Calculated properties

Ba2CuScO4 (P4/mmm), neutral Cu vacancy, supercell size: 32 atoms, reference: pure elements by SevenNet-l3i5 (machine-learned potential) -> formation energy 1.58 eV
Pt3NiGeSi3 (Pm), neutral Si-on-Ge antisite, 32-atom cell, from the pure elements by GGA-PBE -> formation energy -0.48 eV
SrAgNiAs2 (I-4m2), neutral As-on-Ag antisite defect, +2% biaxial (001) strain, 25-atom supercell, elemental reference states by GGA-PBEsol -> formation energy 0.72 eV
C-type Lu2Si2O7, neutral Si vacancy, supercell size: 33 atoms, reference: pure elements by GGA-PBE -> formation energy 15.54 eV
Sn3Si3N8 (P-6), neutral N vacancy (next to 2 Si), supercell size: 28 atoms, reference: pure elements by MACE-MPA-0 (machine-learned potential) (remark: doubtful: the cell's symmetry or starting geometry may have kept it from a lower structure) -> formation energy 2.47 eV
Li2AgSn (Fm-3m), neutral Ag-on-Sn antisite defect, supercell size: 32 atoms, reference: pure elements by GGA-PBEsol -> formation energy 0.38 eV
Cu2InGaS4 (I-4), neutral In-on-Cu antisite defect (site 1 of 2), supercell size: 32 atoms, reference: pure elements by MACE-MPA-0 (machine-learned potential) -> formation energy 1.26 eV
Ge3SSeTe (P3m1), neutral S-on-Te antisite defect, supercell size: 24 atoms, reference: pure elements by PET-OMAD-S (machine-learned potential) -> formation energy -0.39 eV
Nb3WSi8 (Immm), neutral Si vacancy (site 1 of 3), supercell size: 36 atoms, reference: pure elements by PET-OMat-S (machine-learned potential) -> formation energy 2.70 eV
TiNiSi4 (R-3m), neutral Ti-on-Si antisite defect (7-fold site), supercell size: 24 atoms, reference: pure elements by PET-OMAD-S (machine-learned potential) -> formation energy 1.51 eV
HfTaSe3Te (Pm), neutral Hf vacancy (next to 3 Se and 3 Te), supercell size: 24 atoms, reference: pure elements by r2SCAN+D3(BJ)-ATM (remark: doubtful: it includes the strain energy of another functional's geometry) -> formation energy 3.89 eV
VPO5 (C2/m), neutral vanadium vacancy, supercell size: 28 atoms, reference: pure elements by GGA-PBEsol (remark: doubtful) -> formation energy 11.84 eV
tetragonal CsAuCl3 perovskite (I4/mmm), neutral Cl-on-Au antisite (4-fold site), 30-atom cell, from the pure elements by SevenNet-0 (machine-learned potential) -> formation energy 1.45 eV
HfZrN2O (Cm), neutral N vacancy (site 4 of 6), supercell size: 30 atoms, reference: pure elements by r²SCAN -> formation energy 4.08 eV
HfZr4C2N3 (C2/m), neutral Hf self-interstitial, supercell size: 30 atoms, reference: pure elements by GGA-PBE -> formation energy 8.82 eV
SnGe10Si (Pm), neutral Ge self-interstitial, supercell size: 24 atoms, reference: pure elements by r²SCAN (remark: doubtful: it includes the strain energy of another functional's geometry) -> formation energy 3.86 eV
GeSiO4 (P-421m), neutral Ge vacancy, supercell size: 24 atoms, reference: pure elements by GGA-PBEsol -> formation energy 11.09 eV
W4Se7Te (P3m1), neutral W vacancy (site 3 of 4), 36-atom cell, from the pure elements by GGA-PBE (remark: doubtful: it includes the strain energy of another functional's geometry) -> formation energy 4.59 eV
Ga2AlSb3 (P3m1), neutral Sb vacancy (next to 3 Al and 1 Ga), supercell size: 24 atoms, reference: pure elements by r²SCAN -> formation energy 3.56 eV
Hf4TiN5 (I4/mmm), neutral N vacancy (next to 6 Hf), supercell size: 50 atoms, reference: pure elements by r²SCAN (remark: doubtful: it includes the strain energy of another functional's geometry) -> formation energy 3.42 eV
TaNbC2 (P-6m2), neutral Ta-on-Nb antisite defect, supercell size: 32 atoms, reference: pure elements by MACE-MPA-0 (machine-learned potential) -> formation energy -0.23 eV
MnFePd3Ni3 (P-4m2), neutral Ni vacancy (next to 4 Fe, 4 Ni and 4 Pd), 32-atom cell, from the pure elements by GGA-PBEsol -> formation energy 1.74 eV
CsKBrI (Pmm2), neutral K vacancy, +1% biaxial strain in the (100) plane of the ordered structure, 32-atom supercell, referenced to the pure elements by PBEsol+D3(BJ) -> formation energy 4.55 eV
GeSi2N4 (P21/m), neutral N vacancy (site 4 of 4), 28-atom cell, from the pure elements by SevenNet-l3i5 (machine-learned potential) -> formation energy 2.70 eV